Calculated properties

Mn$_{2}$CaCsBr$_{8}$ in P$\bar{3}$, No. 147 by r²SCAN+U+rVV10 -> electric field gradient (EFG) V$_{zz}$ at cesium nuclei 0.46 ×10²¹ V/m², quadrupole asymmetry parameter for cesium 0.00, unsigned quadrupole coupling constant (QCC) of Cs 0.038 MHz, highest pure quadrupole resonance frequency of cesium 0.008 MHz, electric field gradient (EFG) V$_{zz}$ at calcium nuclei -0.46 ×10²¹ V/m², quadrupole asymmetry parameter for calcium 0.00
Cs2TcP2 in Ibam by r²SCAN+rVV10 -> minimum Tc–P interatomic distance 2.29 Å, minimum Cs–P interatomic distance 3.48 Å
alpha-Cu3V2O8 in P-1 by r2SCAN meta-GGA -> net magnetization 0.0 Bohr magnetons per atom
Sn$_{2}$AuNiLa in P4/nmm, No. 129 by r2SCAN meta-GGA -> DOS at E$_{F}$ 0.36 per eV per atom
Y$_{3}$SbO$_{7}$ in Cmcm, No. 63 by r2SCAN meta-GGA -> n(O 2p) per atom summed over filled states 5.0, VBM-referenced center of mass of the occupied O 2p partial DOS -2.14 eV
PaIn$_{2}$KCl$_{8}$ in P2/m, No. 10 by r²SCAN+rVV10 shifted to the HSE06 gap -> refractive index extrapolated to infinite wavelength 1.92, high-frequency dielectric constant 3.68, optical constant n at 589 nm 2.27, double refraction at long wavelengths 0.157, refractive-index anisotropy at 589 nm 0.676, direct absorption onset at α = 1 μm⁻¹ 2.05 eV
Ir$_{2}$ZrY$_{2}$ in Immm, No. 71 by r2SCAN meta-GGA -> L* value 78, CIE 1976 a* coordinate -1, CIE 1976 b* coordinate 2, C* (CIELAB color) 3
Pd3Bi in Pmma by r2SCAN meta-GGA -> plasma frequency 3.46 eV, √⟨v_F²⟩ 4.27 ×10⁵ m/s, figure of merit ρ$_{0λ}$ 19.6 ×10⁻¹⁶ Ω m², ω$_{p}$,min 2.94 eV, largest principal value of ω$_{p}$ 4.17 eV, resistivity × MFP along the best axis 14.3 ×10⁻¹⁶ Ω m²
PtP2S6 in C2 by r²SCAN+rVV10 -> DOS effective mass m*$_{DOS}$ (holes) 3.7 m0, N$_{V}$ (300 K) 1.8e+20 cm⁻³, energy offset between the first and second valence bands 0.06 eV
Mn$_{2}$BaSe$_{3}$ in Cmcm, No. 63 by HSE06 hybrid DFT -> computed minimum direct energy gap 2.15 eV
GaSc$_{2}$Ge$_{2}$ in Immm, No. 71 by r2SCAN meta-GGA -> bulk resistivity times mean free path along the axis where the product is largest 24.7 ×10⁻¹⁶ Ω m²
AlRh$_{2}$Ti$_{6}$ in C2/m, No. 12 by r2SCAN meta-GGA -> formation energy per atom -0.5 eV atom⁻¹
Hf$_{2}$AlFeCa$_{3}$SiO$_{12}$ in I$\bar{4}$2d, No. 122 by r²SCAN+U -> E above hull 0.0 meV atom⁻¹, D$_{calc}$ 5.29 g/cm^3, formation enthalpy with spin-orbit coupling -3.372 eV atom⁻¹
Sn$_{6}$PdCa$_{2}$ in Amm2, No. 38 by r2SCAN meta-GGA -> ε$_{2}$^inter(0.5 eV) 47, ε$_{2}$^inter(0.75 eV) 38, ε$_{2}$^inter(1 eV) 37, ε$_{2}$^inter(1.25 eV) 27, ε$_{2}$^inter(1.5 eV) 23, ε$_{2}$^inter(2 eV) 19
Al$_{3}$RuY$_{3}$Si$_{2}$ in P$\bar{6}$2m, No. 189 by r2SCAN meta-GGA -> electric field gradient (EFG) V$_{zz}$ at yttrium nuclei 2.84 ×10²¹ V/m², quadrupole asymmetry parameter for yttrium 0.49, electric field gradient (EFG) V$_{zz}$ at ruthenium nuclei 0.96 ×10²¹ V/m², quadrupole asymmetry parameter for ruthenium 0.00, unsigned quadrupole coupling constant (QCC) of Ru 10.6 MHz, highest pure quadrupole resonance frequency of ruthenium 3.19 MHz
Mo$_{2}$La$_{3}$O$_{10}$ in P1, No. 1 by r²SCAN+U -> n(O 2p) per atom summed over filled states 4.8, VBM-referenced center of mass of the occupied O 2p partial DOS -3.96 eV